Calculated properties

According to DFT-r2SCAN, a complex of an interstitial F atom and substitutional vanadium on the Si site in 4H-SiC (P6₃mc) (4H polytype, charge +1, Cs symmetry, atom: the defect's F, with 1 C and 1 V as neighbours) (remark: further local modes may be missing) has a largest principal self-force constant with all other atoms frozen of 42.1 eV/Å², a self-force constant along the middle principal axis with the rest of the lattice frozen of 4.27 eV/Å² and an on-site force constant along the softest direction (all other atoms fixed) of 2.12 eV/Å².
At the DFT-r2SCAN level, the Nᵢ defect in monoclinic HfO₂ (P2₁/c) (charge +3, C1 symmetry, atom: the defect's N, with 2 O and 2 Hf as neighbours) shows a largest principal self-force constant with all other atoms frozen of 53.3 eV/Å², a self-force constant along the middle principal axis with the rest of the lattice frozen of 47.6 eV/Å² and an on-site force constant along the softest direction (all other atoms fixed) of 11.2 eV/Å².